1. polar orthorhombic Hf0.5Zr0.5O2 (space group Pca2_1) with 3.12% of the cations replaced by Ta and 1.56% of the anions replaced by N, zero external stress, random alloy modelled by one Zr16Hf15TaO63N SQS: PBEsol mean static permittivity (at fixed strain) 24.7, static permittivity along the long axis a (at fixed strain) 21.5, static permittivity along b (at fixed strain) 27.1, static permittivity along the polar axis c (at fixed strain) 25.4
2. La,Ge-codoped polar orthorhombic (Pca2_1) ZrO2 with La on 12.5% and Ge on 6.25% of the cation sites and compensating vacancies on 3.12% of the O sites, zero external stress, random alloy modelled by one Zr26La4Ge2O62 SQS: HSE06 (remark: the polar phase is strongly distorted; a more distorted form of the stress-free polar phase is lower) mean static permittivity (at fixed strain) 26.4, static permittivity along the long axis a (at fixed strain) 22.1, static permittivity along b (at fixed strain) 27.6, static permittivity along the polar axis c (at fixed strain) 29.3
3. polar orthorhombic Hf0.5Zr0.5O2 with Ce substituting for 6.25% of the cations, (001) film, 0% epitaxial strain, one Hf15Zr15Ce2O64 SQS supercell: PBEsol (remark: not checked against measurements) mean static permittivity (at fixed strain) 25.5, static permittivity normal to the film (at fixed strain) 26.5, mean optical permittivity 5.50, static permittivity along the long axis a (at fixed strain) 22.3, static permittivity along b (at fixed strain) 27.8, static permittivity along the polar axis c (at fixed strain) 26.5
4. monoclinic (P21/c) HfO2 with Si on 6.25% of the cation sites, clamped to the polar phase's (111) plane at 0% biaxial strain, in its own lowest orientation, one quasi-random Hf30Si2O64 cell: PBEsol (remark: not checked against measurements; the monoclinic phase is strongly distorted) mean static permittivity (at fixed strain) 24.8, static permittivity normal to the film (at fixed strain, with its long axis at about 55° to the film's normal, its twofold axis at about 55° to the film's normal and the normal within its acute angle) 20.8, mean optical permittivity 4.86, lowest principal static permittivity (at fixed strain) 16.5, middle principal static permittivity (at fixed strain) 23.6, highest principal static permittivity (at fixed strain) 34.2
5. rutile TiO2 with 2 Zn for Ti and 2 O vacancies in 8 formula units, lowest arrangement found, stress-free, space group P1, the ideal rutile cell's axes a ≤ b, single domain at 0 K and fixed strain: r2SCAN+rVV10 with PBEsol's Born charges and ε∞ (remark: this method missed its lab check; the rutile cell is probably only metastable; the cell is polar, so this may be a frozen ferroelectric's response; undoped rutile TiO2 comes out much too soft) mean static permittivity 32.6, static permittivity along a 36.5, static permittivity along b 35.9, static permittivity along c 25.5
6. monoclinic Hf0.5Zr0.5O2, space group P21/c, doped with lead (6.25% of cation sites) and containing 3.12% compensating oxygen vacancies, zero external stress, random alloy modelled by one Hf15Zr15Pb2O62 SQS: HSE06 mean static permittivity (at fixed strain) 19.5, lowest principal static permittivity (at fixed strain) 16.8, middle principal static permittivity (at fixed strain) 20.7, highest principal static permittivity (at fixed strain) 21.0
7. anatase-phase TiO2 in which 1 Ga and 1 Ta replace Ti atoms in a cell of 8 formula units, minimum-energy configuration among those examined, no residual stress, sp. gr. P-42m, anatase parent-cell axes (a ≤ b), monodomain at constant strain and 0 K: PBEsol (remark: the same calculation in r2SCAN+rVV10 missed its lab check) mean static permittivity 42.2, static permittivity along a 51.2, static permittivity along b 51.2, static permittivity along c 24.1
8. rutile TiO2 with 1 Be for Ti and 2 interstitial H in 16 formula units, lowest arrangement found, stress-free, space group P1, the ideal rutile cell's axes a ≤ b, single domain at 0 K and fixed strain: PBEsol (remark: the same calculation in r2SCAN+rVV10 missed its lab check; the rutile cell is partly reconstructed; the rutile cell can't hold a distortion that may lower it; the cell is polar, so this may be a frozen ferroelectric's response; undoped rutile TiO2 comes out much too soft) mean static permittivity 174, static permittivity along a 104, static permittivity along b 114, static permittivity along c 303